Calculated properties

Hf2TiS4Se2 in C2/m, sheet, 1 layer by LDA -> EA 5.6 eV
ordered Cs0.5Rb0.5Ag3Te1.5S0.5 in Cm, no. 8 by MACE-MPA-0 (machine-learned potential) -> mean atomic volume 37 Å3/atom
CFeInNi2 in P4/mmm, no. 123, neutral In vacancy, 30-atom supercell by r2SCAN (remark: not the ground state) -> mean outward displacement of first-shell atoms from the defect site 0.007 angstrom, largest atomic shift in the host crystal 0.034 angstrom
CP3S4Y8 in R-3m, no. 166, Cl at the S position (site 1 of 2), 1/8 substitution by r²SCAN+SOC -> DOS within ~0.4 eV of E_F 0.293 states/eV per atom